First-principles data

Formula; Case; Functional; Remark; In 3d5/2 BE (vs. E_vac of the adsorbate-free surface, one-point calibration to experiment) [eV]
adsorbate-free In2O3(111) in the bixbyite structure; "surface In atom (bonded to 5 O, and to Br of the adsorbate; 0.9 Å below the adsorbate-free surface's top heavy atom; one of 2 alike) beside reacted HBr (split into Br (on In) and H (on O)), areal coverage of 0.56 per square nanometer"; PBEsol ΔSCF on r2SCAN+rVV10 geometries; "its lab check passed, but had no case like this; its calibration, in a metal, may not carry over; other products may be lower"; 449.53